formula & system & functional & remark & result \\
\hline
reaction Ru(C2H5)Cp(CO)2* → Ru(C2H4)Cp(CO)2* + H* on Ru(10-15) precovered with 8.9 O per nm² & surface cell area 1.69 nm² & harmonic transition-state theory on RPBE//rev-vdW-DF2 & the layer rearranges into a higher form than its reference, and a lower one may exist; the layer has a lower arrangement that the search missed; the search may have missed a lower arrangement of the layer; may be too fast, as any rise to the separated fragments isn't counted; further bonds break past the saddle & log10 of the rate constant of the forward reaction in s⁻¹ at 200 °C -7.3; log10 of the rate constant of the forward reaction in s⁻¹ at 300 °C -3.8; log10 of the rate constant of the forward reaction in s⁻¹ at 400 °C -1.4 \\
decomposition of adsorbed CHCHCCO to adsorbed CHCHC and adsorbed CO on the Ir(100) surface & - & harmonic transition-state theory on r2SCAN+rVV10//rev-vdW-DF2 & the same calculation in rev-vdW-DF2 missed its lab check on barriers & log10 of the rate constant of the forward reaction in s⁻¹ at 200 °C 9.2; log10 of the rate constant of the forward reaction in s⁻¹ at 300 °C 10.0; log10 of the rate constant of the forward reaction in s⁻¹ at 400 °C 10.5; 300 °C reverse rate constant per site at unit coverages, log10(k/s⁻¹) 2.4 \\
conversion of adsorbed NH$_3$ and adsorbed oxygen into adsorbed NH$_2$ and adsorbed OH on Rh(100) & - & harmonic transition-state theory on optB88-vdW//rev-vdW-DF2 & the same calculation in rev-vdW-DF2 missed its lab check on barriers; the barrier may be too low, as DFT didn't follow the whole path & log10 of the forward rate constant in site⁻¹ s⁻¹ at 200 °C and unit coverages 6.7; log10 of the forward rate constant in site⁻¹ s⁻¹ at 300 °C and unit coverages 7.4; log10 of the forward rate constant in site⁻¹ s⁻¹ at 400 °C and unit coverages 8.0; 300 °C reverse rate constant per site at unit coverages, log10(k/s⁻¹) 7.1 \\
the reaction CCHCHO* + O* → CCHCO* + OH* on Pt(111) & - & harmonic transition-state theory on r2SCAN+rVV10//rev-vdW-DF2 & the same calculation in rev-vdW-DF2 missed its lab check on barriers & log10 of the forward rate constant in site⁻¹ s⁻¹ at 200 °C and unit coverages -1.7; log10 of the forward rate constant in site⁻¹ s⁻¹ at 300 °C and unit coverages 0.9; log10 of the forward rate constant in site⁻¹ s⁻¹ at 400 °C and unit coverages 2.8; 300 °C reverse rate constant per site at unit coverages, log10(k/s⁻¹) -2.0 \\
Mo((CH$_3$)$_3$CN)2(N(CH$_3$)$_2$)2* dissociating to Mo(CH$_3$C(CH$_2$)(CH$_3$)N)((CH$_3$)$_3$CN)(N(CH$_3$)$_2$)2* + H* on Mo(110) with θ(B) = 24.0 nm⁻² & surface cell area 1.75 nm² & harmonic transition-state theory on r2SCAN+rVV10//rev-vdW-DF2 & the same calculation in rev-vdW-DF2 missed its lab check on clean surfaces' barriers; the barrier may be far too high, as the path may not begin at the reactant's lowest pose; the search may have missed a lower arrangement of the layer; may be too fast, as any rise to the separated fragments isn't counted & log10 of the rate constant of the forward reaction in s⁻¹ at 200 °C -7.8; log10 of the rate constant of the forward reaction in s⁻¹ at 300 °C -4.5; log10 of the rate constant of the forward reaction in s⁻¹ at 400 °C -2.2 \\
the reaction Co(EtCp)2* → Co(cyclo[C(CHCH3)CHCHCHCH])(EtCp)* + H* on Si-terminated CoSi2(111) precovered with 4.7 I per nm² & 1.49 nm² cell & harmonic transition-state theory on rev-vdW-DF2 & this method missed its lab check on clean surfaces' barriers; includes a transfer of charge that depends on the cell, and is probably overstated; may be too fast, as any rise to the separated fragments isn't counted & log10 of the rate constant of the forward reaction in s⁻¹ at 200 °C 2.8; log10 of the rate constant of the forward reaction in s⁻¹ at 300 °C 4.6; log10 of the rate constant of the forward reaction in s⁻¹ at 400 °C 5.8 \\
reaction Al(N(CH3)2)* → Al* + N(CH3)2* on Al-terminated D023-ZrAl3(110) & - & harmonic transition-state theory on RPBE//rev-vdW-DF2 & the barrier may be too low, as DFT didn't follow the whole path & log10 of the rate constant of the forward reaction in s⁻¹ at 200 °C 9.1; log10 of the rate constant of the forward reaction in s⁻¹ at 300 °C 10.0; log10 of the rate constant of the forward reaction in s⁻¹ at 400 °C 10.6; 300 °C reverse rate constant per site at unit coverages, log10(k/s⁻¹) 4.7 \\